Calculated properties

Formula & Space group & Method & Bulk elastic modulus [GPa] \\
\hline
Cu4AgSn & C2 & MACE-MPA-0 (machine-learned potential) & 109 \\
TiTa2SiC4 & R3m & SevenNet-l3i5 (machine-learned potential) & 256 \\
trigonal Sc$_2$CuGa$_3$ & No. 156 & DFT-PBEsol & 96 \\
rhombohedral CdScSbS & No. 160 & DFT-PBEsol & 45 \\